{"compound": "Al2B4N3P3", "space_group": "Amm2", "method": "LAK", "electron effective mass [m0]": 0.65}